DFT results

Within the study of adsorption in HSE06 (starting from r²SCAN's structures), a (112)-oriented Al7Pt4Y3 surface (space group C2/m) is found to have a ΔE_ads(CO) at the HSE06 level of -1.29 eV.
WYSbO6 (space group P2/c) was studied in r2SCAN, where its formation energy equals -2.57 eV atom⁻¹.
CdSiAs2 (space group P-4m2) was studied in HSE06, where its calculated lowest direct bandgap equals 0.31 eV. In the lab, CdSiAs2 (I-42d) shows a band gap of 1.6 eV.
Within r2SCAN, Hg3Nb13N12 (space group P-6m2) is found to have a magnetization M of 0.00 μB per atom.
MgCu4P2 (space group P42/mnm) was studied in r2SCAN, where its calculated E_gap equals 0.00 eV.
Within r2SCAN, lithium in an interstitial position (Li_i) in Mo2V2O11 (space group P-1) is found to have a relaxation volume Ω_rel of an interstitial lithium atom of 6.5 Å^3 and a total magnetic moment of the cell with one extra Li atom relative to the pristine cell of 0.00 μB.
Within r²SCAN+rVV10, Cd5Hg5GdLiTe6Se6 (space group P1) is found to have a formation energy of -0.58 eV atom⁻¹.
Within r2SCAN, Hf2ZnGaGe2 (space group Immm) is found to have a mean atomic volume of 17.4 Å^3/atom.
Hydrogen in an interstitial position (H_i) in calcite-type InBO3 (space group R-3c) was studied in the study of a defect (r²SCAN, against HSE06's band edges), where its defect formation energy for a midgap Fermi level, minimized over the allowed atomic chemical potentials equals 0.76 eV.
Within r²SCAN+rVV10, VGaI2Br (space group Cmcm) is found to have a calculated E_gap of 1.47 eV.
Within r2SCAN, Ba3PO2N2H (space group Pnma) is found to have a formation energy of -1.84 eV atom⁻¹.
Within r2SCAN, La2Te3O12 (space group C2/c) is found to have a magnetization M of 0.00 μB per atom.
Within r²SCAN+rVV10, VZn2O4F (space group Pmn2_1) is found to have a magnetization M of 0.00 μB per atom.
Within r²SCAN+rVV10, SnRaO3 (space group P6_3/mmc) is found to have a mass per unit volume of 8.43 g cm⁻³, an energy above the lowest-energy combination of other phases of 44 meV/atom and a cohesive energy (E_coh) of 5.16 eV atom⁻¹.
ordered Cd0.75Zn0.25S (space group P-43m) was studied in DD-r²SCANH with spin-orbit coupling, where its Eg^dir − Eg (DD-r2SCANH) equals 0.00 eV.
Zr20ThLu6C26 (space group Fm-3m) was studied in r2SCAN, where its formation energy equals -0.82 eV atom⁻¹.
Within r²SCAN+rVV10, a neutral selenium-site vacancy (VSe) in ordered GeSe0.25S0.75 (space group P-1) is found to have a change in total cell magnetization due to one vacancy of 0.00 μB.
Within r2SCAN, Ti2YLa3O10 (space group Pm) is found to have a formation energy of -3.67 eV atom⁻¹.
Within r2SCAN, ZnK2H4 (space group Pnma) is found to have a mean atomic volume of 16.2 Å^3/atom.
Within r2SCAN, K2MgAu9 (space group Pmmm) is found to have a magnetization M of 0.00 μB per atom.
Bi2W7Nb4Ta10Na (space group P4/mmm) was studied in r2SCAN, where its magnetization M equals 0.00 μB per atom.
Os3YNaSi3 (space group P4/nmm) was studied in r2SCAN, where its elastic shear modulus equals 56 GPa and its elastic modulus equals 141 GPa.
In3Mg2AgLi2S8 (space group P-4) was studied in HSE06, where its calculated E_gap equals 2.76 eV.
Within r2SCAN, ordered Ta0.5Nb0.5W (space group Fm-3m) is found to have a mass per unit volume of 15.85 g cm⁻³, an energy above the lowest-energy combination of other phases of 24 meV/atom, a cohesive energy (E_coh) of 7.65 eV atom⁻¹ and an electronic DOS g(EF) of 0.71 per eV per atom.
Ir10Th4K3Si10 (space group I4/mmm) was studied in r²SCAN+rVV10, where its magnetization M equals 0.00 μB per atom.
ReRbO4 (space group Pbcn) was studied in r2SCAN, where its mean atomic volume equals 20.0 Å^3/atom.
CoHPO3·H2O (space group Pca21) was studied in r²SCAN+U+rVV10, where its mass per unit volume equals 2.96 g cm⁻³ and its energy above the lowest-energy combination of other phases equals 11 meV/atom.
Within HSE06+D3, AlPS4 (space group I-4) is found to have a formation energy of -0.66 eV atom⁻¹.
ScErS3 (space group Pnma) was studied in r2SCAN, where its B0 equals 82 GPa.
Pt17Co12 (space group I-43m) was studied in r2SCAN, where its highest magnetic moment on any atom equals 2.23 μB, its μ_0M_s equals 0.93 T, its magnitude of the spin polarization at the Fermi level equals 55 % and its FM stabilisation energy against the most favourable competing order equals 50 meV per magnetic atom.
ZnV (space group Cmme) (spin polarization neglected) was studied in r2SCAN, where its formation energy equals -0.04 eV atom⁻¹.
Within r²SCAN+rVV10, a (10-17)-oriented PaLaC2 surface (space group R-3m) is found to have a work function Φ of 2.26 eV.